DFT results

We ran r²SCAN+rVV10//rev-vdW-DF2 on BH overlayer on Ru(10-15) (cell cross-section 1.35 nm^2) and found that its ΔEf per adsorbate at 0.7 nm^-2 vs. BH3(g) and H2(g), mean is -2.47 eV, its ΔEf per adsorbate at 3.0 nm^-2 vs. BH3(g) and H2(g), mean is -2.33 eV, its ΔEf per adsorbate at 5.9 nm^-2 vs. BH3(g) and H2(g), mean is -2.25 eV, its ΔEf per adsorbate at 11.8 nm^-2 vs. BH3(g) and H2(g), mean is -2.08 eV, its ΔEf per adsorbate at 14.8 nm^-2 vs. BH3(g) and H2(g), mean is -2.03 eV and its ΔEf per adsorbate at 17.7 nm^-2 vs. BH3(g) and H2(g), mean is -1.95 eV. When SiH overlayer on Mo(111) (cell cross-section 1.2 nm^2) is calculated with RPBE//rev-vdW-DF2, the ΔEf per adsorbate at 13.3 nm^-2 vs. SiH4(g) and H2(g), mean is -0.96 eV and the ΔEf per adsorbate at 14.1 nm^-2 vs. SiH4(g) and H2(g), mean is -0.87 eV. We ran optB88-vdW//rev-vdW-DF2 on an adlayer of Cp on Si-terminated C54-TiSi2(111) (cell cross-section 1.82 nm^2) (remark: not checked against measurements; a forced packing, past saturation) and found that its ΔEf per adsorbate at 6.6 nm^-2 vs. CH4(g) and H2(g), mean is 6.84 eV.